First-principles data

Within r²SCAN, Y2Pt4AuGa3 (space group P-4m2) is found to have a 4s orbital population per Ga atom (occupied states) of 1.2, a Ga 4s-band center vs. EF (occupied states) of -7.09 eV, a 4p orbital population per Ga atom (occupied states) of 2.3 and a Ga 4p-band center vs. EF (occupied states) of -3.73 eV. Ta2Pd3Se8 (space group Pbam) was studied in r²SCAN, where its 4d orbital population per Pd atom (occupied states) equals 8.9, its Pd 4d-band center vs. VBM (occupied states) equals -2.95 eV, its 5d orbital population per Ta atom (occupied states) equals 3.7, its 4p orbital population per Se atom (occupied states) equals 4.3 and its Se 4p-band center vs. VBM (occupied states) equals -2.77 eV. Within r²SCAN, Rh2GaAl (space group P4/mmm) is found to have a 4d orbital population per Rh atom (occupied states) of 8.5, a Rh 4d-band center vs. EF (occupied states) of -3.50 eV, a 4s orbital population per Ga atom (occupied states) of 0.9, a Ga 4s-band center vs. EF (occupied states) of -8.58 eV, a 4p orbital population per Ga atom (occupied states) of 2.1 and a Ga 4p-band center vs. EF (occupied states) of -5.00 eV. Within r²SCAN, Hf6Ni7Ga16 (space group Fm-3m) is found to have a 4p orbital population per Ga atom (occupied states) of 2.3 and a Ga 4p-band center vs. EF (occupied states) of -4.30 eV. Within r²SCAN, MnFe6Ge6 (space group P6/mmm) is found to have a 4p orbital population per Ge atom (occupied states) of 3.0 and a Ge 4p-band center vs. EF (occupied states) of -4.38 eV. HoIr2Si2 (space group I4/mmm) was studied in r²SCAN, where its 5d orbital population per Ho atom (occupied states) equals 2.2, its Ho 5d-band center vs. EF (occupied states) equals -3.36 eV, its 5d orbital population per Ir atom (occupied states) equals 8.1, its Ir 5d-band center vs. EF (occupied states) equals -3.89 eV, its 3p orbital population per Si atom (occupied states) equals 2.8 and its Si 3p-band center vs. EF (occupied states) equals -4.75 eV. Within r²SCAN, VCr2Ru5 (space group Fmm2) is found to have a 3d orbital population per V atom (occupied states) of 3.8, a V 3d-band center vs. EF (occupied states) of -2.03 eV, a 3d orbital population per Cr atom (occupied states) of 5.0, a Cr 3d-band center vs. EF (occupied states) of -2.05 eV, a 4d orbital population per Ru atom (occupied states) of 7.3 and a Ru 4d-band center vs. EF (occupied states) of -2.87 eV. C8H6IN3 (space group Pna21) was studied in r2SCAN+rVV10, where its 2p orbital population per C atom (occupied states) equals 2.8, its C 2p-band center vs. VBM (occupied states) equals -4.82 eV, its 1s orbital population per H atom (occupied states) equals 0.7, its H 1s-band center vs. VBM (occupied states) equals -5.93 eV, its 2p orbital population per N atom (occupied states) equals 3.1 and its N 2p-band center vs. VBM (occupied states) equals -4.91 eV. Within r²SCAN, V9Fe3Ga4 (space group Pm) is found to have a 3d orbital population per V atom (occupied states) of 4.0, a V 3d-band center vs. EF (occupied states) of -1.65 eV, a 3d orbital population per Fe atom (occupied states) of 6.8, a Fe 3d-band center vs. EF (occupied states) of -2.51 eV, a 4s orbital population per Ga atom (occupied states) of 1.2 and a Ga 4s-band center vs. EF (occupied states) of -7.47 eV. Within r²SCAN, Cu3VTe3Se (space group R3m) is found to have a 3d orbital population per Cu atom (occupied states) of 9.7, a Cu 3d-band center vs. VBM (occupied states) of -2.83 eV, a 3d orbital population per V atom (occupied states) of 4.0, a V 3d-band center vs. VBM (occupied states) of -2.25 eV, a 5s orbital population per Te atom (occupied states) of 1.8 and a Te 5s-band center vs. VBM (occupied states) of -11.62 eV. Within r²SCAN, K2(AsF6)F2 (space group C2/m) is found to have a 3p orbital population per K atom (occupied states) of 6.0, a K 3p-band center vs. VBM (occupied states) of -9.74 eV, a 4s orbital population per As atom (occupied states) of 0.6, an As 4s-band center vs. VBM (occupied states) of -9.74 eV, a 4p orbital population per As atom (occupied states) of 0.9 and an As 4p-band center vs. VBM (occupied states) of -5.95 eV. Ba6TeSe3S2 (space group C2/m) was studied in r2SCAN+rVV10, where its 5p orbital population per Ba atom (occupied states) equals 6.0, its Ba 5p-band center vs. VBM (occupied states) equals -12.15 eV, its 5s orbital population per Te atom (occupied states) equals 1.8, its Te 5s-band center vs. VBM (occupied states) equals -9.08 eV, its 5p orbital population per Te atom (occupied states) equals 5.4 and its Te 5p-band center vs. VBM (occupied states) equals -0.81 eV. ordered Mg0.5Cd0.5O (space group Pmmn) was studied in r²SCAN, where its 4d orbital population per Cd atom (occupied states) equals 9.9, its Cd 4d-band center vs. VBM (occupied states) equals -6.86 eV, its 2p orbital population per O atom (occupied states) equals 5.4 and its O 2p-band center vs. VBM (occupied states) equals -2.17 eV. Within r²SCAN, ScVNi2Sn2 (space group Pmn21) is found to have a 3d orbital population per Sc atom (occupied states) of 1.9, a Sc 3d-band center vs. VBM (occupied states) of -1.77 eV, a 3d orbital population per V atom (occupied states) of 3.9, a V 3d-band center vs. VBM (occupied states) of -1.54 eV, a 3d orbital population per Ni atom (occupied states) of 8.8 and a Ni 3d-band center vs. VBM (occupied states) of -2.19 eV. La3Au7Si4 (space group C2/m) was studied in r²SCAN, where its 3p orbital population per Si atom (occupied states) equals 3.1 and its Si 3p-band center vs. EF (occupied states) equals -3.26 eV. CoNi2Zn4 (space group I4/mmm) was studied in r²SCAN, where its 3d orbital population per Co atom (occupied states) equals 8.2, its Co 3d-band center vs. EF (occupied states) equals -1.60 eV, its 3d orbital population per Ni atom (occupied states) equals 9.1, its Ni 3d-band center vs. EF (occupied states) equals -1.80 eV, its 3d orbital population per Zn atom (occupied states) equals 10 and its Zn 3d-band center vs. EF (occupied states) equals -7.30 eV. CsK2SbF6 (space group R3) was studied in r²SCAN, where its 5p orbital population per Sb atom (occupied states) equals 1.2, its Sb 5p-band center vs. VBM (occupied states) equals -4.04 eV, its 2p orbital population per F atom (occupied states) equals 5.7 and its F 2p-band center vs. VBM (occupied states) equals -2.99 eV. Within r2SCAN+rVV10, AuCr2Te4 (space group Fd-3m) is found to have a 5d orbital population per Au atom (occupied states) of 9.7, an Au 5d-band center vs. EF (occupied states) of -4.20 eV, a 3d orbital population per Cr atom (occupied states) of 4.9, a Cr 3d-band center vs. EF (occupied states) of -2.05 eV, a 5s orbital population per Te atom (occupied states) of 1.8 and a Te 5s-band center vs. EF (occupied states) of -11.32 eV. Within r²SCAN, Pb2BiAlS5 (space group Cmc21) is found to have a 3p orbital population per Al atom (occupied states) of 1.6, a 3p orbital population per S atom (occupied states) of 4.7 and a S 3p-band center vs. VBM (occupied states) of -2.25 eV. Zn7Al2 (space group P-31m) was studied in r²SCAN, where its 3d orbital population per Zn atom (occupied states) equals 10, its Zn 3d-band center vs. EF (occupied states) equals -7.90 eV, its 3p orbital population per Al atom (occupied states) equals 3.0 and its Al 3p-band center vs. EF (occupied states) equals -4.49 eV. Within r2SCAN+U, Cs2RbTiF6 (space group P-1) is found to have a 5p orbital population per Cs atom (occupied states) of 6.0, a Cs 5p-band center vs. VBM (occupied states) of -9.28 eV, a 4p orbital population per Rb atom (occupied states) of 6.0, a Rb 4p-band center vs. VBM (occupied states) of -11.36 eV, a 3d orbital population per Ti atom (occupied states) of 2.0 and a Ti 3d-band center vs. VBM (occupied states) of -3.65 eV. Within r2SCAN+rVV10, HgH4TeO6 (space group Pna21) is found to have a 5d orbital population per Hg atom (occupied states) of 9.8, a Hg 5d-band center vs. VBM (occupied states) of -4.54 eV, a 1s orbital population per H atom (occupied states) of 0.3, a H 1s-band center vs. VBM (occupied states) of -6.20 eV, a 5s orbital population per Te atom (occupied states) of 0.7 and a Te 5s-band center vs. VBM (occupied states) of -10.14 eV. MgIr5 (space group R32) was studied in r²SCAN, where its 5d orbital population per Ir atom (occupied states) equals 8.0 and its Ir 5d-band center vs. EF (occupied states) equals -3.74 eV. Within r2SCAN+rVV10, monoclinic Cr3Te4 is found to have a 3d orbital population per Cr atom (occupied states) of 4.9, a Cr 3d-band center vs. EF (occupied states) of -2.41 eV, a 5s orbital population per Te atom (occupied states) of 1.8, a Te 5s-band center vs. EF (occupied states) of -11.69 eV, a 5p orbital population per Te atom (occupied states) of 4.5 and a Te 5p-band center vs. EF (occupied states) of -3.35 eV. Within r2SCAN+rVV10, BaCaCdP2 (space group Cmc21) is found to have a 5p orbital population per Ba atom (occupied states) of 6.0, a Ba 5p-band center vs. VBM (occupied states) of -13.19 eV, a 4d orbital population per Cd atom (occupied states) of 10, a Cd 4d-band center vs. VBM (occupied states) of -8.57 eV, a 3p orbital population per P atom (occupied states) of 4.8 and a P 3p-band center vs. VBM (occupied states) of -1.68 eV. Within r2SCAN+U+rVV10, Suzuki-type Na6MnBr8 is found to have a 3d orbital population per Mn atom (occupied states) of 5.2, a Mn 3d-band center vs. VBM (occupied states) of -3.06 eV, a 4p orbital population per Br atom (occupied states) of 5.7 and a Br 4p-band center vs. VBM (occupied states) of -1.66 eV. ScHf3Zr4N8 (space group R-3m) was studied in r²SCAN, where its 2p orbital population per N atom (occupied states) equals 4.2 and its N 2p-band center vs. EF (occupied states) equals -5.40 eV. Within r²SCAN, Sr2PtCu3Sb4 (space group P-4m2) is found to have a 5p orbital population per Sb atom (occupied states) of 4.0 and a Sb 5p-band center vs. EF (occupied states) of -3.45 eV. Within r²SCAN, Nb2Cr4Zn3C3 (space group C2/c) is found to have a 4d orbital population per Nb atom (occupied states) of 4.2, a Nb 4d-band center vs. EF (occupied states) of -3.06 eV, a 3d orbital population per Cr atom (occupied states) of 5.2, a Cr 3d-band center vs. EF (occupied states) of -2.55 eV, a 3d orbital population per Zn atom (occupied states) of 9.9 and a Zn 3d-band center vs. EF (occupied states) of -7.28 eV. Ti5NbNi4 (space group P4/mmm) was studied in r²SCAN, where its 3d orbital population per Ti atom (occupied states) equals 2.9, its Ti 3d-band center vs. EF (occupied states) equals -2.07 eV, its 4d orbital population per Nb atom (occupied states) equals 4.5, its Nb 4d-band center vs. EF (occupied states) equals -1.90 eV, its 3d orbital population per Ni atom (occupied states) equals 8.8 and its Ni 3d-band center vs. EF (occupied states) equals -2.47 eV. Within r²SCAN, CeAgAsO (space group P4/nmm) is found to have a 4s orbital population per As atom (occupied states) of 1.6, an As 4s-band center vs. EF (occupied states) of -10.98 eV, a 4p orbital population per As atom (occupied states) of 3.9, an As 4p-band center vs. EF (occupied states) of -2.62 eV, a 2p orbital population per O atom (occupied states) of 4.6 and an O 2p-band center vs. EF (occupied states) of -4.79 eV. Within r²SCAN, Mo2Pd3Pt4 (space group C2/m) is found to have a 4d orbital population per Mo atom (occupied states) of 5.1, a Mo 4d-band center vs. EF (occupied states) of -3.18 eV, a 4d orbital population per Pd atom (occupied states) of 9.2, a Pd 4d-band center vs. EF (occupied states) of -3.43 eV, a 5d orbital population per Pt atom (occupied states) of 8.9 and a Pt 5d-band center vs. EF (occupied states) of -3.85 eV.